DFT results

Task: estimate the transition-state theory on optB88-vdW//r²SCAN+rVV10 (no better than guessing on published processes) result for the initial uptake of (cyclopentadienyl)tris(dimethylamido)hafnium after the inhibitor hexafluoroacetylacetone (enol) (100 Pa; a layer with a one-molecule gap in each cell wherever it stays) on Cu(111) (clean) vs. a-SiO2 (4.1 OH nm⁻²) (precursor partial pressure 10 Pa) (remark: r2SCAN+rVV10 missed its lab check on sticking probabilities; first steps on ideal surfaces, not a film's selectivity; one patch of a glass that a learned potential made; the slab has a lower form; this approach missed its lab check on selectivity; uptake on Cu(111) may be too high).
Answer: log10 of the uptake rate ratio of Cu(111) to SiO2 at 150 °C 0.0, log10 of the uptake rate ratio of Cu(111) to SiO2 at 250 °C -0.8 and log10 of the uptake rate ratio of Cu(111) to SiO2 at 350 °C -1.6

Task: estimate the r²SCAN on r²SCAN+rVV10 geometries result for a free-standing β-Ga2O3 (-201) slab (C2/m phase) with 6 cation layers (indexed on a 12.2 × 3.0 × 5.8 Å cell, 2×1 cell, with 2 × (O replaced by NH) on each face per 45 Å² cell) (remark: not checked against measurements; sensitive to the arrangement of H).
Answer: magnitude of the vacuum potential step across the slab 0.01 eV

Q: What does ωB97M-V//ωB97X-D3(BJ) give for the electron-impact fragmentation of C4H2 gas into the cation CHCCC⁺ and the atomic anion H⁻ (parent molecule: butadiyne) (remark: not checked against measurements; unsure, as CCSD(T) disagrees)?
A: The thermodynamic threshold (T = 0 K) is 14.67 eV.

Task: estimate the LAK on r²SCAN geometries result for an O atom (bonded to 1 In and 2 Ga; 3.18 Å from the defect) at an O vacancy holding one H (charge -1; as H on metal; the missing O was bonded to 3 Ga; nearest metals Ga at 1.4 Å, Zn at 2.0 Å, Ga at 2.3 Å, Zn at 3.0 Å and Ga at 3.2 Å) in amorphous In-Ga-Zn oxide (In:Ga:Zn = 1:2:1) (remark: such values missed their lab check; a learned potential made the glass; metals trap two of the electrons, and in HSE06 such forms are almost never as stable as charge +1).
Answer: ¹⁷O quadrupolar coupling constant C_Q 3.26 MHz

Task: estimate the PBE0-D3(BJ)//ωB97M-V result for the gas-phase reaction IrCp(cod) + NH3 → Ir(NH2)(cod) + CpH (cod: 1,5-cyclooctadiene) (remark: not checked against measurements; the saddle lies below the separated products; the barrier from the reactants' complex may be much higher).
Answer: one-step barrier height in enthalpy at 298 K with respect to the free reactants 127.4 kJ/mol

Task: estimate the r²SCAN result for an interstitial Ti atom (Ti(i)) in zinc-blende gallium arsenide (lowest formation energy configuration for each q).
Answer: one third of the trace of the isotropic elastic dipole tensor, Tr(P)/3, in the +1 charge state with the Fermi energy at the valence-band edge (positive if the defect expands the lattice) 6.1 eV

Task: estimate the r²SCAN with a full core hole result for an O atom (neighbours Ga at 1.80 Å (which has 4 O), Zn at 1.94 Å (4 O), In at 2.12 Å (5 O)) in amorphous InGaZnO4 generated with a cooling rate of 270 K/ps (sample 2, generated by quenching, no defect introduced, smeared by 1 eV, energy axis anchored to the peak position measured for ZnO) (remark: not checked against measurements; a learned potential made the glass).
Answer: peak absorption cross section at the oxygen K edge (1st peak out of 4) 0.97 Mb, oxygen K-edge photoabsorption cross section at peak 2 of 4 0.73 Mb, O K-edge NEXAFS cross section at the 3rd of 4 maxima 0.58 Mb and O K-edge XAS intensity at the top of peak 4 of 4 (as a cross section) 0.41 Mb

Q: What does HSE06 on r²SCAN geometries give for an O atom (bonded to 1 Ga and 3 Zn at 1.90 to 2.03 Å) in amorphous mixed oxide of indium, gallium and zinc in the atomic proportions 1:1:2 (quenched, defect-free, sample ID 3) (remark: such values missed their lab check; a learned potential made the glass)?
A: The ¹⁷O quadrupolar coupling constant C_Q is -1.24 MHz.

Task: estimate the PBE0-D3(BJ)//ωB97X-D3(BJ) result for the gas-phase ion-pair formation e⁻ + WFCl5 → WFCl4⁺ + Cl⁻ + e⁻ (remark: not checked against measurements).
Answer: thermodynamic threshold (T = 0 K) 7.35 eV

Task: estimate the rev-vdW-DF2 result for detachment of acac from BH2 in BH2OC(CH3)(CHC(CH3)(O))* on Ru(0001), with both fragments remaining adsorbed (acac: acetylacetonate) (remark: this method missed its lab check).
Answer: intrinsic activation energy of the surface step, from the adsorbed reactant 1.01 eV and apparent activation energy relative to the gas-phase reactant -1.71 eV

Q: What does GGA-PBEsol give for the band of the bend of SiH bonded to three C (10 modes per cell) at the reacting site before the step Si-H* + MoO2Cl2 → Si-MoO2Cl* + HCl on 4H-SiC(0001), with one H on each top Si atom (1.0 nm² cell) (remark: not checked against measurements)?
A: The out-of-plane IR intensity per cell is 0.0 km/mol.

Q: What does ωB97M-V//ωB97X-D3(BJ) give for the gas-phase dissociation SnF(dmamp)⁻ (rearranged) → SnF⁻ + dmamp (dmamp: 1-dimethylamino-2-methyl-2-propoxo) (remark: not checked against measurements)?
A: The reaction energy for dissociation at 0 K is 3.44 eV.

Task: estimate the rev-vdW-DF2//r²SCAN+rVV10 result for 1,3-dimethylimidazol-2-ylidene adsorbed on clean (111) facet of Cu (surface cell area 0.88 nm²) (remark: this method missed its lab check on desorption).
Answer: molecular adsorption energy (negative if bound) -1.48 eV

Q: What does RPBE//rev-vdW-DF2 give for the reaction Ta((CH3)3CN)* → Ta(CH3C(CH2)(CH3)N)* + H* on Al-terminated Al3Ta(110) (remark: the barrier may be too low, as DFT didn't follow the whole path)?
A: The intrinsic activation energy of the surface step, from the adsorbed reactant is 1.13 eV.

Q: What does B3LYP-D4/C-PCM with no outer waters give for C2H6NO2⁺ in aqueous solution (singlet, protonated at amine N and carboxyl O; ligand, in any protonation state: glycinate)?
A: The highest normal-mode frequency (harmonic) is 3685 1/cm.

Q: What does r²SCAN+rVV10 give for NF3 on the (101) surface of α-cristobalite SiO2 carrying 4.9 Si–CH3 groups per nm² (coverage 0.61 × 10¹⁴ cm⁻², molecular state) (remark: not checked against measurements; at best metastable, as a reacted form is lower in r2SCAN+rVV10)?
A: The adsorption energy, defined as E(adsorbate/surface) − E(surface) − E(free adsorbate) is -0.20 eV.